hybrid DFT (HSE06) run on tetragonal Ta5Si3, Sn_{Ta} (11-fold site), 5% Sn-doped finished: DOS near EF (about ±0.4 eV) = 0.306 states/eV per atom
hybrid DFT (HSE06) run on orthorhombic Ta4Co7IrAl4 (Immm), close dopant pair finished: DOS near EF (about ±0.4 eV) = 0.150 states/eV per atom, spin polarization ratio near the Fermi energy = 85.97 %, total spin moment ms of the cell = 16 Bohr magnetons, largest on-site spin moment = 1.485 Bohr magnetons
DFT (r2SCAN) run on orthorhombic Ag8Au2Sn2BiSb3 (Fmm2) finished: DOS near EF (about ±0.4 eV) = 0.334 states/eV per atom, energy of mixing ΔE_mix (reference states: Ag4AuSnSb2 and Ag4AuSnBi2, both in space group P-4m2) = 0.330 meV/atom
DFT-LDA run on rhombohedral VRuCoSi3 (R3m) finished: DOS near EF (about ±0.4 eV) = 0.619 states/eV per atom
rev-vdW-DF2 run on orthorhombic Nb12Pd3In (Pmmm), V_{Nb}× (site 4 of 5), 32-atom simulation cell finished: DOS near EF (about ±0.4 eV) = 1.081 states/eV per atom
HISS run on monoclinic In2GaSb3 (C2/m) finished: DOS near EF (about ±0.4 eV) = 0.275 states/eV per atom
r2SCAN+SOC run on rhombohedral TaWMoP3 (R3), W_{i}×, 24-atom simulation cell finished: DOS near EF (about ±0.4 eV) = 0.409 states/eV per atom
DFT (r2SCAN) run on tetragonal In2CuMnS4 (I-42m), V_{In}×, 32-atom simulation cell finished: DOS near EF (about ±0.4 eV) = 0.173 states/eV per atom, spin polarization ratio near the Fermi energy = -33.40 %, total spin moment ms of the cell = 19.59 Bohr magnetons, largest on-site spin moment = 4.307 Bohr magnetons
r2SCAN+rVV10+SOC run on monoclinic SrCa5Ag6 (P2/m), V_{Ca}× (site 2 of 3), 24-atom simulation cell finished: DOS near EF (about ±0.4 eV) = 0.578 states/eV per atom
HSE12s run on D022 VAl3 (I4/mmm), Hf_{Al} (site 2 of 2), 1 out of 27 finished: DOS near EF (about ±0.4 eV) = 0.144 states/eV per atom
DFT (PBEsol) run on trigonal Hf2NbC3 (P-3m1), V_{Hf}×, 24-atom simulation cell finished: DOS near EF (about ±0.4 eV) = 0.310 states/eV per atom
DFT (r2SCAN) run on monoclinic Ta3NbAs2P2 (Cm) finished: DOS near EF (about ±0.4 eV) = 0.184 states/eV per atom, energy of mixing ΔE_mix (reference states: Nb2AsP and Ta2AsP, both in space group Cm) = 0.040 meV/atom
DFT (r2SCAN) run on SnGe13 (P1), neutral Ge interstitial, 28-atom cell finished: DOS near EF (about ±0.4 eV) = 0.148 states/eV per atom
HISS run on tetragonal V7Pt (I4/mmm), Nb_{V} (next to 4 Pt and 10 V), 1 out of 28 finished: DOS near EF (about ±0.4 eV) = 0.552 states/eV per atom
mTASK run on monoclinic Y6AsSb5 (C2/m), Y_{Sb}× (site 2 of 3), 36-atom simulation cell finished: DOS near EF (about ±0.4 eV) = 0.239 states/eV per atom
DFT (r2SCAN) run on orthorhombic Ba2Ga3Sn (Pmm2) finished: DOS near EF (about ±0.4 eV) = 0.419 states/eV per atom